N12-SX gives a sheet of Sc2PTe2 (remark: doubtful) a workfunction of 5.55 eV.